Calculated properties

When LaSn3(100) on a SrO(100) substrate is calculated with r²SCAN+rVV10 with HSE06 band edges (remark: this method failed a lab check: a barrier's change between two metals on one substrate), the n-type Schottky barrier is 0.957 eV and the p-type Schottky barrier is 3.82 eV. When Ag(100) on a cubic PbTiO3(100) substrate is calculated with r²SCAN+rVV10 with HSE06 band edges (remark: this method failed a lab check: a barrier's change between two metals on one substrate), the n-type Schottky barrier is 0.253 eV and the p-type Schottky barrier is 2.45 eV. We ran r²SCAN+rVV10 with HSE06 band edges on Au(111) on a BaAu2O4(110) substrate (remark: this method failed a lab check: a barrier's change between two metals on one substrate) and found that its n-type Schottky barrier is 1.69 eV and its p-type Schottky barrier is 1.31 eV. We ran r²SCAN+rVV10 with HSE06 band edges on BaMoO3(100) on a KMgF3(100) substrate, coincidence cell 2 (remark: this method failed a lab check: a barrier's change between two metals on one substrate) and found that its n-type Schottky barrier is 3.24 eV and its p-type Schottky barrier is 6.56 eV.